Relaxed structures from a DFT study of these cases:
- an O vacancy with added 2 H near the interface of Hf0.5Zr0.5O2/SiO2 on Si(001)
- an O vacancy near the interface of Hf0.5Zr0.5O2/SiO2 on Si(001)

They can include metastable forms and reference structures, such as a clean host or a free molecule. Learned potentials proposed many of the starting structures, and made any amorphous part.

A periodic cell (H6Hf17O129Si122Zr16, charge +1, net moment 1 μB), relaxed in HSE06:
290
Lattice="10.8885 0 0 0 10.8885 0 1.0861 -0.355 38.0228" pbc="T T T"
O 2.888 2.694 0.162
O 8.356 8.082 0.233
Si 4.049 3.832 0.326
Si 9.483 9.25 0.306
Si 1.621 1.706 0.435
Si 2.028 7.035 0.407
Si 4.137 9.361 0.448
Si 7.23 6.953 0.533
Si 7.529 1.779 0.599
Si 9.203 3.545 0.642
Si 2.854 0.025 1.631
Si 0.269 8.127 1.571
Si 8.498 -0.006 1.74
Si 5.695 2.757 1.681
Si 3.044 5.436 1.746
Si 8.335 5.357 1.821
Si 5.661 8.168 1.775
Si 0.131 2.731 1.874
Si 4.3 1.343 2.994
Si 9.818 6.76 3.014
Si 1.565 9.501 3.018
Si 1.589 4.121 3.093
Si 4.374 6.765 3.148
Si 7.064 9.539 3.074
Si 9.815 1.257 3.209
Si 6.958 4.072 3.178
Si 5.658 -0.008 4.399
Si 2.961 2.7 4.392
Si 8.382 2.67 4.447
Si 8.438 8.127 4.384
Si 2.946 8.153 4.397
Si 0.243 5.453 4.455
Si 0.288 10.798 4.508
Si 5.677 5.427 4.552
Si 1.643 1.327 5.799
Si 7.018 1.323 5.787
Si 4.29 4.034 5.816
Si 9.768 4.048 5.782
Si 1.606 6.804 5.789
Si 7.096 6.792 5.815
Si 4.32 9.499 5.772
Si 9.774 9.451 5.807
Si 8.399 -0.046 7.111
Si 0.249 2.682 7.133
Si 5.677 2.679 7.149
Si 2.947 5.426 7.135
Si 5.698 8.145 7.139
Si 2.988 -0.031 7.168
Si 8.431 5.401 7.17
Si 0.247 8.112 7.172
Si 4.357 1.321 8.531
Si 9.76 1.307 8.473
Si 7.047 4.027 8.503
Si 1.605 4.061 8.485
Si 4.333 6.758 8.488
Si 9.792 6.752 8.54
Si 1.615 9.475 8.508
Si 7.068 9.502 8.494
Si 11.102 -0.069 9.828
Si 2.992 2.728 9.83
Si 5.685 5.389 9.848
Si 5.734 -0.041 9.872
Si 8.397 2.644 9.853
Si 11.151 5.381 9.882
Si 2.995 8.12 9.862
Si 8.414 8.136 9.855
Si 1.611 1.323 11.078
Si 9.755 4.007 11.19
Si 1.639 6.75 11.221
Si 7.033 6.773 11.178
Si 4.399 9.465 11.209
Si 7.074 1.29 11.281
Si 4.356 4.043 11.257
Si 9.754 9.482 11.253
Si 3.012 0.023 12.403
Si 11.129 2.589 12.463
Si 8.392 5.418 12.495
Si 5.71 2.661 12.629
Si 3.02 5.441 12.612
Si 5.735 8.096 12.628
Si 11.155 8.112 12.555
Si 8.38 -0.106 12.689
Si 1.721 9.521 13.736
Si 1.611 3.97 13.755
Si 4.334 1.243 13.93
Si 9.835 1.241 13.939
Si 7.067 4.091 13.922
Si 9.769 6.739 13.877
Si 4.332 6.815 14.061
Si 7.058 9.399 14.134
Si 10.975 5.131 15.041
Si 2.684 2.415 15.11
Si 8.756 2.958 15.081
Si 0.611 0.079 15.169
Si 3.362 8.682 15.177
Si 5.157 10.319 15.211
Si 5.933 5.645 15.326
Si 8.282 7.744 15.412
O 1.6 1.298 15.589
O 9.872 4.038 15.635
O 7.106 6.679 15.806
H 0.824 5.782 16.148
O 8.034 2.286 16.382
O 3.104 3.084 16.535
O 11.324 10.162 16.6
H 5.42 10.73 16.621
O 5.27 5.119 16.73
O 2.603 8.535 16.659
O 9.036 8.008 16.867
Si 1.427 9.252 17.518
Si 7.89 2.616 17.934
Si 2.565 3.245 18.044
O 10.077 5.826 18.027
O 1.084 3.941 18.068
Si 9.899 7.426 18.104
O 6.453 3.304 18.225
Si 5.337 4.482 18.198
O 11.346 8.137 18.196
O 9.233 3.383 18.427
Si 10.507 4.385 18.632
O 7.729 1.202 18.691
O 3.839 4.053 18.699
O 2.165 10.108 18.693
O 2.402 1.84 18.813
O 5.948 5.506 19.308
O 9.109 7.729 19.523
Si 1.951 0.532 19.627
O 11.204 0.543 19.886
O 6.401 10.114 19.859
Si 7.334 0.517 20.062
O 10.678 4.517 20.234
O 8.719 0.151 20.797
Si 6.344 5.261 20.859
Si 10.268 -0.062 21.02
O 2.698 0.506 21.054
H 6.001 2.14 21.082
Si 9.274 8.018 21.089
O 6.752 1.552 21.231
O 7.826 4.745 21.262
Hf 5.964 8.802 21.27
O 10.418 9.183 21.283
O 5.23 4.233 21.492
O 6.235 6.738 21.514
O 3.281 5.953 21.756
O 7.928 8.529 21.842
Zr 9.796 4.635 21.927
O 4.088 8.496 22
O 9.564 6.762 22.077
O 1.518 7.911 22.242
O 2.764 3.329 22.296
Si 3.85 4.516 22.289
O 10.731 0.355 22.495
H 10.163 2.766 22.458
Si 2.989 7.375 22.465
O 5.96 10.156 22.63
Hf 3.053 1.14 22.928
O 4.893 1.912 23.093
O 11.333 5.016 23.212
Zr 7.61 6.755 23.317
Zr 11.55 9.365 23.35
Hf 6.491 0.978 23.584
O 2.425 10.097 23.622
O 1.455 1.956 23.826
O 3.84 4.748 23.935
O 6.447 5.179 23.861
O 8.292 2.063 23.961
O 8.855 4.993 23.957
Hf 10.351 1.703 24.133
O 3.328 7.354 24.114
O 5.951 7.732 24.056
Zr 4.485 9.395 24.15
Hf 1.833 3.953 24.254
O 8.721 7.516 24.828
O 11.42 7.939 24.776
O 10.585 -0.164 24.875
Zr 10.412 6.093 24.867
Zr 7.41 3.765 25.032
Hf 5.031 6.132 25.043
O 6.135 10.395 25.064
O 3.654 0.775 25.259
O 6.297 2.005 25.392
O 10.922 3.302 25.351
O 1.396 5.636 25.552
O 2.638 3.21 26.009
O 5.546 4.287 26.01
Hf 2.152 7.483 26.081
O 3.679 8.952 26.079
Zr 4.502 2.482 26.27
O 6.698 6.393 26.4
O 3.76 6.237 26.608
O 8.563 9.798 26.638
O 9.759 6.089 26.727
O 7.929 3.803 26.939
Hf 8.292 7.646 26.869
Zr 2.973 10.619 26.935
Hf 10.459 10.553 26.907
O 1.385 0.924 26.976
O 1.209 9.245 26.959
Zr 6.706 10.601 26.952
O 9.875 1.6 27.061
Hf 0.884 2.856 27.246
O 4.775 0.792 27.525
O 6.482 8.788 27.711
Zr 6.46 4.969 27.924
O 1.86 7.021 28.136
O 7.304 1.164 28.227
O 4.973 3.37 28.23
O 9.907 7.997 28.189
O 10.345 4.022 28.305
O 2.26 3.858 28.427
Hf 8.834 2.599 28.463
Zr 3.23 5.632 28.574
O 7.966 6.218 28.623
Hf 9.899 5.954 28.907
O 5.16 6.349 28.959
O 2.729 9.814 28.954
O 10.554 10.442 28.98
Zr 11.66 8.627 29.093
Zr 5.658 1.793 29.374
O 0.891 1.977 29.469
O 7.248 3.518 29.49
Hf 5.746 8.286 29.541
O 5.437 10.487 29.801
O 3.738 1.545 29.986
O 11.074 7.011 30.229
O 9.223 1.962 30.346
Hf 2.362 3.02 30.32
O 2.942 5.142 30.465
O 7.35 8.188 30.524
Hf 3.579 10.402 30.603
Zr 10.866 0.59 30.699
O 9.529 4.751 30.858
O 4.359 8.489 30.973
O 11.762 9.447 30.998
O 5.823 2.583 31.361
Zr 7.901 3.329 31.514
O 1.968 0.925 31.696
O 1.048 3.773 31.734
Si 10.571 4.572 32.074
Si 7.71 8.467 32.074
O 3.484 3.425 32.187
O 7.066 5.025 32.19
O 9.177 7.926 32.319
Hf 11.165 7.934 32.27
O 9.873 0.211 32.396
O 2.392 7.274 32.38
O 7.475 10.03 32.374
Si 4.817 2.66 32.646
Zr 2.508 5.246 32.583
O 7.789 1.78 32.716
O 11.223 5.882 32.734
O 3.216 9.899 32.771
O 6.507 7.681 32.922
Si 8.392 0.323 33.026
O 4.267 1.171 33.005
Si 2.757 0.535 33.09
O 4.739 6.029 33.071
Hf 4.051 8.015 33.093
O 9.78 3.644 33.176
Si 6.383 6.02 33.233
O 5.426 3.373 33.973
O 11.188 8.767 34.059
O 1.93 0.82 34.406
O 2.446 5.269 34.523
O 8.228 0.115 34.634
O 7.2 5.886 34.63
Si 9.998 3.47 34.842
O 3.412 7.678 34.933
O 11.521 2.912 35.181
O 8.804 2.531 35.345
O 3.487 2.573 35.438
O 9.643 4.938 35.395
O 9.269 7.492 35.361
Si 5.111 2.834 35.501
Si 10.756 8.175 35.491
O 6.205 1.616 35.625
Si 1.964 1.977 35.556
Si 8.499 6.089 35.6
Si 2.45 6.509 35.566
Si 7.813 1.283 35.672
O 11.831 7.021 35.838
O 5.442 3.825 36.747
O 10.814 9.242 36.735
O 1.889 1.268 37.007
O 2.88 5.917 37.009
O 7.881 6.007 37.092
O 8.171 0.812 37.159
H 10.755 3.602 37.325
H 5.874 9.57 37.258
O 4.142 7.872 37.999
